Calculated properties

crystal	system	theory	remark	log10 of the reactive sticking coefficient at 300 °C, neglecting site blocking by the layer
dissociation of adsorbed MoBr4 into adsorbed MoBr3 and Br on NH-precovered Mo(110) (10.7 NH per nm²)	slab area 1.12 × 10⁻¹⁴ cm² per cell	harmonic transition-state theory on optB88-vdW//rev-vdW-DF2	the same calculation in rev-vdW-DF2 missed its lab check on clean surfaces' barriers; may be too fast, as any rise to the separated fragments isn't counted	0.0